DFT results

At the rev-vdW-DF2 level, H absorbed interstitially just under the Si-terminated CoSi2(111) surface (2.0 H atoms/nm², lowest-energy site 2.58–5.16 Å below the surface) (remark: this method missed its lab check on pure metals; the thin clean slab is slightly more stable with its upper planes slid) shows an incorporation energy of H with μ_H = ½ E(H2) (gas-phase molecule, negative if exothermic) of 0.87 eV and an energy referenced to hydrogen adsorbed on the surface of 1.23 eV.

According to r²SCAN+rVV10 on rescaled rev-vdW-DF2 geometries, an interstitial F atom beneath the Rh(111) surface (1.8 F atoms/nm², lowest-energy site 2.15–4.3 Å below the surface) (remark: the same calculation in rev-vdW-DF2 missed its lab check on pure metals; the slab may have a lower magnetic state; metastable, as a structure with a displaced host atom lies lower) has an energy of absorption per F atom from HF gas, releasing ½ H2 gas (negative for exothermic uptake) of 5.12 eV and an energy referenced to fluorine adsorbed on the surface of 5.26 eV.

At the rev-vdW-DF2 level, subsurface O interstitial at the Si-terminated (112) surface of tetragonal WSi2 (1.2 O atoms/nm², lowest-energy site 2.15–4.3 Å below the surface) (remark: this method missed its lab check on pure metals) shows an E_abs(O) relative to gas-phase H2O minus H2 (negative = energetically favorable) of 2.51 eV and an energy referenced to oxygen adsorbed on the surface of 3.53 eV.

According to rev-vdW-DF2, an interstitial H atom beneath the Ru(10-10) surface (energetically most favourable site up to 2.15 Å into the slab, at 1.4 H atoms per square nanometre) (remark: this method missed its lab check on pure metals) has an incorporation energy of H with μ_H = ½ E(H2) (gas-phase molecule, negative if exothermic) of 0.50 eV and an energy referenced to hydrogen adsorbed on the surface of 1.06 eV.